Simulation summary

reaction Ni(tmeda)Cl2* → Ni(CH3N(CH3)CH2CHN(CH3)CH3)Cl2* + H* on Al/Ni-terminated NiAl(110) precovered with 6.1 Cl per nm², 1.64 nm² cell, tmeda: tetramethylethylenediamine; RPBE//rev-vdW-DF2 (remark: the layer rearranges into a higher form than its reference, and a lower one may exist; the search may have missed a lower arrangement of the layer; may be bound too weakly, as this method favours another spin); barrier height from the adsorbed reactant to the transition state 3.10 eV; transition-state energy relative to the gas-phase reactant 3.16 eV; difference in gas-referenced transition-state energy between the covered and clean surfaces (covered − clean) 0.61 eV
wurtzite Al0.75Sc0.25N with Y on 16.7% of the cation sites, (0001) film at +1% biaxial strain, one quasi-random Al28Sc12Y8N48 cell; DFT (PBEsol) (remark: not checked against measurements); static dielectric tensor component ε_11 = ε_22 at constant strain (3 ∥ c) 11.02; static dielectric constant along c at fixed strain 16.43
aqueous conversion of [VO2(H2O)4]⁺ and H4SiO4 into [VO(H3SiO4)(OH)(H2O)3]⁺ and H2O, ligand, in any protonation state: silicate; DLPNO-CCSD(T)/CBS//B3LYP-D4 plus ωB97M-V/SMD solvation with no outer waters (remark: not checked against measurements, and ωB97M-V/SMD's mean absolute error on binding constants is 8.1 log units); log10(K_eq) at T = 25 °C -6.0
the reaction Si(CH3)3(N(C(CH3)(NCH3))(CH3))* → Si(CH3)2(N(C(CH3)(NCH3))(CH3))* + CH3* on Cu(111); harmonic transition-state theory on optB88-vdW//rev-vdW-DF2 (remark: the same calculation in rev-vdW-DF2 missed its lab check on barriers); log10(k_f/s⁻¹) at 200 °C -6.4; log10(k_f/s⁻¹) at 300 °C -3.3; log10(k_f/s⁻¹) at 400 °C -1.1; log10 of the reverse rate constant in s⁻¹ at 300 °C, per site at unit coverages 0.0; log10 of the reactive sticking probability at 300 °C -13.0
ferroelectric orthorhombic HfO2, K on the Hf site; r²SCAN with HSE06 band edges + a polaron self-interaction correction (remark: a charge may not be stable; the host's gap may be too narrow; the carriers probably lie mostly on the host's atoms); trap level E_t − E_v (2-/3-) 1.78 eV; trap depth E_c − E_t (2-/3-) 4.30 eV
Si0.5Ge0.5(100) 2×1 with a single H bonded to each dimer atom, etch step (*Ge)2(*SiH)GeH + H2O(g) → (*Ge)2(*SiH)Ge(OH) + H2(g) (H2O replacing H), 1.22 nm² supercell; transition-state theory on HSE06-D3(BJ)//r²SCAN+rVV10 (remark: r2SCAN+rVV10 missed its lab check on barriers; one random arrangement of the alloy); log10 of the rate per empty site in s⁻¹ for gas-phase reactant at 1 Torr crossing the barrier at 25 °C -23.5; log10 of the rate per empty site in s⁻¹ for gas-phase reactant at 1 Torr crossing the barrier at 250 °C -12.4; log10 of the rate per empty site in s⁻¹ for gas-phase reactant at 1 Torr crossing the barrier at 600 °C -6.3; log10 of the rate coefficient in s⁻¹ for crossing the activation barrier from the adsorbed state, 25 °C -17.6; log10 of the rate coefficient in s⁻¹ for crossing the activation barrier from the adsorbed state, 250 °C -5.3
GaN with 16.7% cation-site Sc doping in the layered-hexagonal (h-BN-type) phase, layers held planar, stress-free, Ga40Sc8N48 SQS supercell, one configuration; DFT (r2SCAN) (remark: not checked against measurements); energy relative to the wurtzite-type (B4) structure 345.3 meV per formula unit
GaEt3 adsorbed on bare amorphous InGaZnO4, intact molecule, surface coverage 0.86 nm^-2; r²SCAN+rVV10 (remark: partly dissociated, with a bond stretched by over 18%; one small patch, and a learned potential made the glass; at best metastable, as a reacted form is lower in r2SCAN+rVV10); adsorption-induced deformation energy of the surface 1.13 eV; adsorbate contribution to the deformation energy 2.02 eV; ΔE_int of the deformed adsorbate and slab -5.23 eV; non-local van der Waals contribution to the adsorption energy -0.71 eV
amorphous In-Ga-Zn oxide (In:Ga:Zn = 1:1:4), In atom (with a share of the trapped electrons; neighbours O at 2.15, 2.17, 2.27, 2.36 and 2.53 Å; nearest metal In at 2.90 Å; 3.18 Å from the defect) at interstitial H (charge -1; as a hydroxyl; nearest metals Zn at 2.2 Å, Zn at 2.7 Å, In at 2.7 Å, Zn at 2.7 Å and Zn at 2.8 Å); HSE06 ΔSCF on r²SCAN geometries (remark: not checked against measurements; a learned potential made the glass; it may ionize in a larger cell; metals trap two of the electrons, and in HSE06 such forms are almost never as stable as charge +1; without the cell's charged background, about 0.2 eV higher per unit of positive charge); In 3d chemical shift in binding energy, referenced to the average of all In sites in the defect-free film -0.67 eV
amorphous SiO2 with 4.1 F/nm², ligand transfer F* + Hhfac → hfac* + HF, which hands hfac to a top Si atom (originally bonded to 3 O and 1 F), 1.45 nm² supercell; HSE06-D3(BJ)//r²SCAN+rVV10 (remark: r2SCAN+rVV10 missed its lab check on barriers; a lower path may exist; one patch of a glass that a learned potential made); activation energy from the adsorbed state 1.58 eV; energy of the transition state relative to the isolated reactants 0.98 eV; activation energy of the reverse reaction, measured from the adsorbed products 0.48 eV; highest overall barrier between any state and a later state, with the desorption step counted 1.58 eV
the product complex of the gas-phase ligand exchange TiCl4 + Al(N(CH3)2)3 → Ti(N(CH3)2)Cl3 + Al(N(CH3)2)2Cl, singlet; PW6B95-D3(BJ)//ωB97X-D3(BJ) (remark: not checked against measurements); relative enthalpy at 298 K (vs. separated reactants) -206.6 kJ/mol
aqueous [Bi(OH)3], trigonal pyramidal, singlet; B3LYP-D4/C-PCM with no outer waters; min. bond length (Bi-OH) 2.138 angstrom; length of the longest bismuth–hydroxide bond 2.149 angstrom
MeCHO adsorbed on bare α-MoO3(010), coverage 0.77 per nm², intact; ωB97M-V//r²SCAN+rVV10 (remark: at best metastable, as a reacted form is lower in r2SCAN+rVV10); adsorption energy, defined as E(adsorbate/surface) − E(surface) − E(free adsorbate) -0.47 eV
Ru(0001) with adsorbed BF3; r²SCAN+rVV10//rev-vdW-DF2 (remark: the same calculation in rev-vdW-DF2 missed its lab check on binding energies); Gibbs adsorption energy within the harmonic approximation at 200 °C and 10 Pa 0.71 eV; Gibbs adsorption energy within the harmonic approximation at 300 °C and 10 Pa 0.91 eV; Gibbs adsorption energy within the harmonic approximation at 400 °C and 10 Pa 1.11 eV
aqueous cleavage of the Si-O bond of Si(OSiH3)2(CH3)-OSiH3 (a cluster model of a low-k organosilicate) by H2O2 (keeping its O-O bond), associative attack at 1 molar etchant, with 3 more water molecules included explicitly; PBE0-D3(BJ)/SMD//B3LYP-D4 (remark: this method missed its lab check; in ωB97M-V/SMD it lies below a neighboring minimum, so is no barrier from that side); free energy of activation from the separated reactants to the first transition state at 25 °C (Si–O bond formation with 2 hydrogen transfers) 103.4 kJ/mol; free energy of the second transition state (Si–O bond breaking and 2 hydrogen transfers) with respect to the isolated reactants at 25 °C 104.8 kJ/mol
tetragonal LuNi2Si2 (I4/mmm), monocrystalline with (100) top facet, current flow along [010], zero surface specularity; r²SCAN + a Boltzmann size-effect model (remark: not checked against measurements; its bulk resistivity comes from a calculation that missed its lab check); 295 K resistivity of a square nanowire, 5 nm × 5 nm cross-section 47.2 uOhm cm; 295 K resistivity of a square nanowire, 10 nm × 10 nm cross-section 33.6 uOhm cm; 295 K resistivity of a square nanowire, 20 nm × 20 nm cross-section 26.8 uOhm cm